PET-OMAD-S (machine-learned potential) run on intermetallic PtPdZn₂ in Pmmm, under biaxial strain of +1% in the (001) plane finished: volume per atom = 14 Å^3/atom
HSE06@PBE run on Li₄PbSe₂I₂ in P4/mmm, ε_[100] = +1.2%, uniaxial finished: calculated smallest direct gap = 1.411 eV
LDA run on LiMo3S6 in P-3m1 finished: calculated energy band gap = 0.0 eV
B3LYP run on ZnSc2O4 in Fd-3m, -1% biaxial strain in the (001) plane finished: calculated energy band gap = 5.2 eV
r²SCAN+D3(BJ) run on Ca6GaN5 in P63/mcm finished: hole eff. mass (directional harmonic avg.) = 2.352 m0, isotropic shear modulus μ (Hill approximation) = 35.96 GPa, E_VRH = 94.05 GPa, elastic modulus C11 = 159.7 GPa, elastic modulus C12 = 58.25 GPa
PET-OMAD-S (machine-learned potential) run on Al2NP in P3m1, +2% biaxial strain in the (11-20) plane, other dimensions held finished: energy difference ΔE with respect to the unstrained lattice = 10.40 meV per atom, average in-plane stress (σxx + σyy)/2 (tensile > 0) = 5.264 GPa
PET-OMAD-S (machine-learned potential) run on cubic SrNbO₃, ε_[110] = -1%, uniaxial (remark: without LO-TO splitting) finished: ω_max(Γ) = 622 cm-1
PET-OMAD-S (machine-learned potential) run on zirconium titanate in Cmmm, under biaxial strain of +1% in the (001) plane finished: volume per atom = 12 Å^3/atom